First-principles data

Mo3GaSe3 (P6_3/m) / vdW-DF3-opt2 / computed E_LUMO − E_HOMO 0.000 eV
ordered Sn0.25Ge0.375Si0.375 (Amm2), neutral Ge-on-Sn antisite defect, 32-atom supercell / DFT (LDA) / computed E_LUMO − E_HOMO 0.021 eV
ScGeSbTe4 (P1), neutral vacancy on the Ge sublattice (site 2 of 2), 28-atom supercell / DFT-HSE06 / computed E_LUMO − E_HOMO 0.000 eV
In2Al2AsSb3 (P1) / DFT (LDA) / computed E_LUMO − E_HOMO 0.052 eV